Q: What does rVV10 give for Sb2SSe2 (Cm, #8)?
A: The G_VRH is 22.60 GPa, the E_VRH is 56.88 GPa and the isotropic Poisson ratio (VRH) is 0.259.

Task: estimate the MACE-MPA-0 (machine-learned potential) result for Pd3PtSi4 (Pm, #6).
Answer: G_VRH 62.23 GPa, E_VRH 164.5 GPa, maximum phonon frequency at Γ (simulation cell) 336.4 cm⁻¹, alloy formation enthalpy from the Pnma parent compounds PtSi and PdSi -3.510 meV atom⁻¹, isotropic Poisson ratio (VRH) 0.322 and longitudinal wave speed cL in a polycrystal 5.198 km/s

Q: What does PET-MAD-S 1.6 (machine-learned potential) give for Mg3Au2In (Pmc21, #26)?
A: The G_VRH is 20.60 GPa, the E_VRH is 55.86 GPa, the isotropic Poisson ratio (VRH) is 0.356, the longitudinal wave speed cL in a polycrystal is 3.342 km/s, the isotropic aggregate VS is 1.580 km/s and the ΘD (elastic) is 196.6 K.

Task: estimate the PET-OMat-S (machine-learned potential) result for manganese(II) nitride (Mn3N2) (R-3c, #167).
Answer: G_VRH 93.97 GPa, E_VRH 234.5 GPa, single-crystal elastic constant C11 247.8 GPa, single-crystal elastic constant C12 77.21 GPa, single-crystal elastic constant C13 112.0 GPa and single-crystal elastic constant C33 319.5 GPa